At the HSE06 level, α-MoB₂ (-1% [11̄00] uniaxial strain) shows an electronic density of states near the Fermi level (within about 0.2 eV) of 0.395 states/eV per atom, an average v_F of 7.844 10⁵ m/s, an energy relative to the unstrained structure of 1.503 meV per atom and a longitudinal stress in uniaxial tension (+) or compression (−) of -5.564 GPa.